Simulation summary

We ran r²SCAN + SOC on LiSr2Ge3 [Fmmm] (remark: The undoped crystal's own electrons and holes change the coefficient by 10 μV/K or more up to 10²⁰ per cm³ at 300 K, up to 10²¹ at 600 K and up to 10²¹ at 900 K, and the second set's often at heavier doping and lower temperature too. Those values, of which some even have their sign reversed, hang on the overlap, and on giving electrons and holes the same relaxation time. r2SCAN can close a real gap. HSE06 gives these bands no gap) and found that its intrinsic electrical conductivity divided by the relaxation time at 300 K is 36 ×10¹⁸ per Ω m s, its intrinsic electrical conductivity divided by the relaxation time at 600 K is 38 ×10¹⁸ per Ω m s and its intrinsic electrical conductivity divided by the relaxation time at 900 K is 41 ×10¹⁸ per Ω m s.
We ran r²SCAN + SOC on 2H-LiNbS2 [P63/mmc] (remark: The undoped crystal's own electrons and holes change the coefficient by 10 μV/K or more up to 10¹⁸ per cm³ at 900 K, and the second set's often at heavier doping and lower temperature too. Those values hang on the gap, and on giving electrons and holes the same relaxation time. r2SCAN usually makes a gap too narrow. HSE06 gives these bands a gap of 1.13 eV) and found that its intrinsic electrical conductivity divided by the relaxation time at 600 K is 0.0027 ×10¹⁸ per Ω m s and its intrinsic electrical conductivity divided by the relaxation time at 900 K is 0.069 ×10¹⁸ per Ω m s.
When niobium diarsenide [C2/m] is calculated with r²SCAN + SOC (remark: The undoped crystal's own electrons and holes change the coefficient by 10 μV/K or more up to 10²⁰ per cm³ at 300 K, up to 10²¹ at 600 K and up to 10²¹ at 900 K, and the second set's often at heavier doping and lower temperature too. Those values, of which some even have their sign reversed, hang on the overlap, and on giving electrons and holes the same relaxation time. r2SCAN can close a real gap. HSE06 gives these bands no gap), the intrinsic electrical conductivity divided by the relaxation time at 300 K is 21 ×10¹⁸ per Ω m s, the intrinsic electrical conductivity divided by the relaxation time at 600 K is 28 ×10¹⁸ per Ω m s and the intrinsic electrical conductivity divided by the relaxation time at 900 K is 37 ×10¹⁸ per Ω m s.
We ran r²SCAN + SOC on Cd3O2S [Cc] (remark: The undoped crystal's own electrons and holes change the coefficient by 10 μV/K or more up to 10¹⁹ per cm³ at 600 K and up to 10²⁰ at 900 K, and the second set's often at heavier doping and lower temperature too. Those values, of which some even have their sign reversed, hang on the gap, and on giving electrons and holes the same relaxation time. r2SCAN usually makes a gap too narrow. HSE06 gives these bands a gap of 1.14 eV) and found that its intrinsic electrical conductivity divided by the relaxation time at 300 K is 0.00053 ×10¹⁸ per Ω m s, its intrinsic electrical conductivity divided by the relaxation time at 600 K is 0.095 ×10¹⁸ per Ω m s and its intrinsic electrical conductivity divided by the relaxation time at 900 K is 0.65 ×10¹⁸ per Ω m s.